Computed values

According to MACE-MPA-0 (machine-learned potential), Ag3 Co1 Cu2(100) surface (C2/m, #12) (12.3 Å thick film) has a γ_surf of 1.0 J/m2. According to SCAN+rVV10, Al2 Ba1 Mg1 Si1(100) surface (Imm2, #44) (9.0 Å thick film) (remark: doubtful: it includes the strain energy of another functional's geometry) has a γ_surf of 0.8 J/m2. At the HSE06 level, Ag1 Sr4(010) surface (Fdd2, #43) (3.8 Å thick film) (remark: doubtful: it includes the strain energy of another functional's geometry) shows a γ_surf of 0.5 J/m2. According to PET-OMAD-S (machine-learned potential), the (11-20) surface of InVSe2 (P-6m2) (9.8 Å film) has a γ_surf of 0.9 J/m2. According to HSE06, Ba1 Cr1 F8 Sr2(110) surface (P-1, #2) (7.1 Å thick film) has a γ_surf of 0.3 J/m2. According to HSE06, Ba1 Br3 Rb1(100) surface (Pmmn, #59) (4.9 Å thick film) has a γ_surf of 0.2 J/m2. At the PBEsol level, scheelite YNbO4(001) surface (13.6 Å thick film) shows a γ_surf of 0.9 J/m2. According to PET-OMAD-S (machine-learned potential), Al2 Au8 Y1(110) surface (C2/m, #12) (8.1 Å thick film) has a γ_surf of 1.1 J/m2. At the PBEsol level, Au2 Dy1 In1(110) surface (Fm-3m, #225) (9.8 Å thick film) shows a γ_surf of 0.9 J/m2. At the PET-OMat-S (machine-learned potential) level, Ge1 Pb4 Te5(110) surface (I4, #79) (14.2 Å thick film) shows a γ_surf of 0.2 J/m2. At the HSE06 level, Al2 Ga3 N3 P2(11-20) surface (R3m, #160) (6.8 Å thick film) (remark: doubtful: it includes the strain energy of another functional's geometry) shows a γ_surf of 0.6 J/m2. According to PET-OMat-S (machine-learned potential), the (101) surface of MgNb2Ir3 (P4/mmm) (11.3 Å film) has a γ_surf of 2.2 J/m2. According to r2SCAN, Al5 Pd1 Y3(10-10) surface (P-62m, #189) (6.0 Å thick film) has a γ_surf of 1.5 J/m2. At the r2SCAN+SOC level, S2 Se1 Zn3(10-10) surface (P31m, #157) (17.3 Å thick film) (remark: doubtful: it includes the strain energy of another functional's geometry) shows a γ_surf of 0.4 J/m2. At the HSE06 level, C2 Ge1 In1 Ti4(11-20) surface (P-6m2, #187) (4.6 Å thick film) (remark: doubtful: it includes the strain energy of another functional's geometry) shows a γ_surf of 2.4 J/m2. At the rVV10 level, I5 In4 Rb1(110) surface (I4/m, #87) (7.7 Å thick film) (remark: doubtful: it includes the strain energy of another functional's geometry) shows a γ_surf of 0.2 J/m2. According to PET-OMat-S (machine-learned potential), the (010) surface of AuCuNi3Sn2 (Cm) (5.9 Å film) has a γ_surf of 1.0 J/m2. According to PET-OMat-S (machine-learned potential), the (10-10) surface of Ca2Pd3Sb (P63/mmc) (9.7 Å film) has a γ_surf of 0.9 J/m2. According to TM, Be1 Te4 Zn3(100) surface (I-42m, #121) (14.9 Å thick film) (remark: doubtful: it includes the strain energy of another functional's geometry) has a γ_surf of 0.9 J/m2. According to MACE-MPA-0 (machine-learned potential), Ag1 Au1 Pt2 Sc4(11-20) surface (R-3m, #166) (4.7 Å thick film) has a γ_surf of 0.9 J/m2. At the optPBE-vdW level, Mg1 Pb4 Se5(100) surface (C2/m, #12) (12.2 Å thick film) (remark: doubtful: it includes the strain energy of another functional's geometry) shows a γ_surf of 0.5 J/m2. At the PBEsol level, Ag4 Si1(110) surface (P-42_1c, #114) (7.7 Å thick film) shows a γ_surf of 1.0 J/m2. At the PBEsol level, Ac1 Mg1 O6 Re1(11-20) surface (P312, #149) (7.9 Å thick film) shows a γ_surf of 0.9 J/m2. According to optPBE-vdW, Ca3 Cu2 O5(010) surface (Immm, #71) (3.8 Å thick film) (remark: doubtful: it includes the strain energy of another functional's geometry) has a γ_surf of 1.2 J/m2. At the TPSS level, Ir1 P1 Te1(001) surface (P2_1/c, #14) (9.1 Å thick film) (remark: doubtful: it includes the strain energy of another functional's geometry) shows a γ_surf of 1.0 J/m2. According to MACE-MPA-0 (machine-learned potential), the (001) surface of Sr2O5I (C2) (11.3 Å film) has a γ_surf of 0.6 J/m2. According to r2SCAN, F6 Ga1 Pd1(010) surface (P-1, #2) (11.2 Å thick film) has a γ_surf of 0.4 J/m2. According to PET-MAD-S 1.6 (machine-learned potential), ordered Zr0.2Ti0.8(110) surface (I4/m, #87) (13.9 Å thick film) has a γ_surf of 2.1 J/m2. According to MEAM (force field), Ni1 Pt5(10-10) surface (P-62m, #189) (8.1 Å thick film) has a γ_surf of 2.2 J/m2. At the SCAN+rVV10 level, Pd1 S1 Sn1(010) surface (Pca2_1, #29) (12.2 Å thick film) (remark: doubtful: this method may have relaxed the cell to another structure than the given one) shows a γ_surf of 1.1 J/m2. At the r2SCAN-L level, Cu1 Ti1 Zr1(100) surface (I4mm, #107) (9.2 Å thick film) (remark: doubtful: it includes the strain energy of another functional's geometry) shows a γ_surf of 2.0 J/m2. According to r2SCAN, the (001) surface of ZrCoSi (Pnma) (14.1 Å film) has a γ_surf of 2.7 J/m2.